DFT results

When Bi2IrHf4 in I4/mcm, tetragonal is calculated with r2SCAN, the real part of the dielectric function at 633 nm is 8.6 and the absorptive part ε_2 of the complex permittivity for 633 nm light is 21.

When Sc4Pd3Ga in R-3m is calculated with r2SCAN, the real part of the dielectric function at 633 nm is -3.0 and the absorptive part ε_2 of the complex permittivity for 633 nm light is 7.7.